r2SCAN+rVV10 predicts that ZrPdCu [P4/nmm] has a shear elastic modulus of 52 GPa and an elastic modulus (E) of 141 GPa.
r²SCAN gives MoAlSi [P3_212] an energy of adsorption of NH3 (r²SCAN meta-GGA) of -1.28 eV and a r2SCAN adsorption energy difference (H2O minus NH3) of 0.472 eV.
r²SCAN gives Tc3Fe9Co [P1] a cell volume per atom of 12.4 A^3/atom.
a search for surface states (r2SCAN) gives perovskite strontium tantalum oxynitride (remark: the crystal distorts in a learned potential) a calculated energy depth to which empty surface states extend into the bandgap of 0.00 eV, a calculated band gap narrowing due to occupied surface states of 0.00 eV and a calculated energy range of the band gap covered by surface states of 0.00 eV.
r2SCAN+rVV10 gives Y8C3O2 (310) [C2/m] a workfunction of 2.79 eV.
r2SCAN+D4 predicts that a neutral S vacancy in Bi3SbS6 [P21/m] (S-rich) has a ΔE_f of 1.46 eV.
r²SCAN gives Y16FeW7O48 [P1] (remark: the magnetic order is undecided) a maximum local magnetic moment of 2.25 μB, a saturation magnetization of 0.05 T and an E(lowest non-FM order) − E(FM) of 0.0 meV per magnetic atom.
HSE06 predicts that LiBiGe3Te5 [R3m] has a calculated energy band gap of 1.19 eV.
DD-RSH-CAM with spin-orbit coupling predicts that BeCdGe2P4 [I-4] has a calculated energy band gap of 1.71 eV.
PBEsol gives YSc3O6 [Ia-3] a shear elastic modulus of 77 GPa and an elastic modulus (E) of 200 GPa.
the study of doping limits (r2SCAN+rVV10, against HSE06's band edges) predicts that Ca3NF3 [Pm-3m] has an n-type doping limit below the CBM of 0.20 eV and a p-type dopability limit above the valence band edge of 0.66 eV.
HSE06 gives CaNb2O4 [Pbcm] a calculated energy band gap of 2.11 eV.